Calculated properties

amorphous InGaZnO₄ cooled from the melt at 3 K/ps, O atom (bonded to 2 In and 1 Zn; 3.53 Å from the defect) at an O vacancy (charge 0; the missing O was bonded to 1 In, 1 Ga and 2 Zn; nearest metals Zn at 1.7 Å, Ga at 1.8 Å, Zn at 2.3 Å, In at 2.4 Å and Zn at 2.9 Å) / HSE06 on r2SCAN geometries (remark: such values missed their lab check; a learned potential made the glass) / quadrupole coupling C_Q of ¹⁷O: 4.35 MHz